DFT results

Crystal  Symmetry  System  Theory  Remark  Result
ZnInNO  Pca2₁, orthorhombic  (100) surface, 11.7 Å slab  DFT (r2SCAN)  -  calculated band gap 0.66 eV
IrB  Cmcm, orthorhombic  -  hybrid DFT (HSE06)  -  calculated band gap 0.00 eV
K₂NaLiAg₄I₈  P222, orthorhombic  -  PET-OMAD-S+D3(BJ) (machine-learned potential)  -  energy of formation -0.94 eV/atom
CuAl₂O₄ spinel  -  Fe_Cu, 1 in every 4 substituted  DFT (PBEsol)  -  largest spin moment on one atom 3.713 μB
Zr₃GeO₈  I4̄2m, tetragonal  -  hybrid DFT (HSE06)  -  calculated widest gap near the Fermi level 5.733 eV; calculated gap between filled and empty levels 5.733 eV
NiAlSn  F4̄3m, cubic  neutral Sn_Ni, 24-atom supercell, referenced to the pure elements  SCAN+rVV10  doubtful: it includes the strain energy of another functional's geometry  defect formation energy 2.57 eV
Ta₃Ag₂  -  (110) surface slab, thickness ≈ 7 Å, Au substituted for the outermost Ag  DFT (r2SCAN)  -  calculated band gap 0.00 eV
YCuBi2  P4/nmm  (101) surface, 8.1 Å film  DFT (LDA)  -  work function 4.28 eV
La₆PtSe₃S₂  P1̄, triclinic  neutral Pt_La (next to 2 Pt, 1 S and 3 Se), 36-atom supercell, referenced to the pure elements  r²SCAN+D3(BJ)-ATM  doubtful: it includes the strain energy of another functional's geometry  defect formation energy 2.48 eV
HfNi₆Si₄  P6̄m2, hexagonal  neutral Vac_Si (9-fold site), 33 atoms per supercell  SG4  doubtful: the average over energy may be far from the value at the Fermi level itself, and can even change the other way  density of states within about 0.4 eV of the Fermi level 0.518 states/eV per atom
LaRh₂P₂  I4/mmm, tetragonal  -  r²SCAN+SOC  -  density of states within about 0.2 eV of the Fermi level 0.402 states/eV per atom
Pt9CuZn2  P4/mmm  -  r²SCAN+SOC  -  density of states within about 0.4 eV of the Fermi level 0.742 states/eV per atom